First-principles data

r2SCAN predicts that InAlWO6 in P-31c, trigonal has a F_vib including zero-point energy at 50 K of 76 meV per atom, a F_vib including zero-point energy at 100 K of 75 meV per atom, a F_vib including zero-point energy at 200 K of 68 meV per atom, a F_vib including zero-point energy at 298 K of 54 meV per atom, a F_vib including zero-point energy at 600 K of -22 meV per atom and a F_vib including zero-point energy at 1000 K of -177 meV per atom.

r2SCAN+rVV10 gives AuInSnSe3 in Cmcm, orthorhombic a F_vib including zero-point energy at 50 K of 19 meV per atom, a F_vib including zero-point energy at 100 K of 12 meV per atom, a F_vib including zero-point energy at 200 K of -18 meV per atom, a F_vib including zero-point energy at 298 K of -59 meV per atom, a F_vib including zero-point energy at 600 K of -228 meV per atom and a F_vib including zero-point energy at 1000 K of -514 meV per atom.

r2SCAN+U predicts that Sr2FePtO6 in P2_1/c, monoclinic has a F_vib including zero-point energy at 50 K of 55 meV per atom, a F_vib including zero-point energy at 100 K of 53 meV per atom, a F_vib including zero-point energy at 200 K of 42 meV per atom, a F_vib including zero-point energy at 298 K of 22 meV per atom, a F_vib including zero-point energy at 600 K of -78 meV per atom and a F_vib including zero-point energy at 1000 K of -266 meV per atom.

r2SCAN gives RbCuO2 in Cmcm, orthorhombic a F_vib including zero-point energy at 50 K of 56 meV per atom, a F_vib including zero-point energy at 100 K of 52 meV per atom, a F_vib including zero-point energy at 200 K of 36 meV per atom, a F_vib including zero-point energy at 298 K of 12 meV per atom, a F_vib including zero-point energy at 600 K of -99 meV per atom and a F_vib including zero-point energy at 1000 K of -303 meV per atom.

r2SCAN gives RbBF4 in Pnma, orthorhombic a F_vib including zero-point energy at 50 K of 71 meV per atom, a F_vib including zero-point energy at 100 K of 67 meV per atom, a F_vib including zero-point energy at 200 K of 49 meV per atom, a F_vib including zero-point energy at 298 K of 24 meV per atom, a F_vib including zero-point energy at 600 K of -88 meV per atom and a F_vib including zero-point energy at 1000 K of -290 meV per atom.

r2SCAN+U predicts that Li2FeSiO4 in Pmn2_1, orthorhombic has a F_vib including zero-point energy at 50 K of 84 meV per atom, a F_vib including zero-point energy at 100 K of 83 meV per atom, a F_vib including zero-point energy at 200 K of 77 meV per atom, a F_vib including zero-point energy at 298 K of 65 meV per atom, a F_vib including zero-point energy at 600 K of -5 meV per atom and a F_vib including zero-point energy at 1000 K of -151 meV per atom.

r2SCAN predicts that ZnV2S4 in Ima2, orthorhombic has a F_vib including zero-point energy at 50 K of 44 meV per atom, a F_vib including zero-point energy at 100 K of 42 meV per atom, a F_vib including zero-point energy at 200 K of 30 meV per atom, a F_vib including zero-point energy at 298 K of 9 meV per atom, a F_vib including zero-point energy at 600 K of -98 meV per atom and a F_vib including zero-point energy at 1000 K of -298 meV per atom.

r2SCAN gives Cs2TiF6 in P-3m1, trigonal a F_vib including zero-point energy at 50 K of 42 meV per atom, a F_vib including zero-point energy at 100 K of 38 meV per atom, a F_vib including zero-point energy at 200 K of 18 meV per atom, a F_vib including zero-point energy at 298 K of -11 meV per atom, a F_vib including zero-point energy at 600 K of -141 meV per atom and a F_vib including zero-point energy at 1000 K of -370 meV per atom.